First-principles data

a-In-Zn-O (cation ratio In:Zn = 1:5), Zn atom (bonded to 4 O; 3.82 Å from the defect) at an O vacancy (charge 0; the missing O was bonded to 2 In and 2 Zn; nearest metals In at 1.2 Å, Zn at 2.0 Å, In at 2.5 Å, Zn at 2.7 Å and Zn at 3.6 Å) by HSE06 on r²SCAN geometries (remark: such values missed their lab check; a learned potential made the glass) -> C_Q(⁶⁷Zn) 12.8 MHz
a-In-Zn-O (cation ratio In:Zn = 1:2), Zn atom (bonded to 4 O at 1.93 to 2.00 Å), defect-free, quenched sample 7 by r²SCAN with semicore states (remark: such values missed their lab check; a learned potential made the glass) -> C_Q(⁶⁷Zn) 25.1 MHz
a-Ga-Zn-O (cation ratio Ga:Zn = 1:5), Zn atom (bonded to 4 O; 2.77 Å from the defect) at an O vacancy (charge 0; the missing O was bonded to 1 Ga and 2 Zn; nearest metals Zn at 1.6 Å, Zn at 1.6 Å, Ga at 2.4 Å, Zn at 2.7 Å and Zn at 2.8 Å) by r2SCAN (remark: such values missed their lab check; a learned potential made the glass) -> C_Q(⁶⁷Zn) 19.4 MHz, asymmetry parameter of the nuclear quadrupole interaction 0.42
a-In-Zn-O (cation ratio In:Zn = 1:3), Zn atom (bonded to 4 O; to 5 O without the defect; 2.10 Å from the defect) at an O vacancy (charge 0; the missing O was bonded to 1 In and 3 Zn; nearest metals In at 1.7 Å, Zn at 1.8 Å, Zn at 2.1 Å, Zn at 2.5 Å and In at 3.3 Å) by LAK on r²SCAN geometries (remark: such values missed their lab check; a learned potential made the glass; it may ionize in a larger cell) -> C_Q(⁶⁷Zn) -20.0 MHz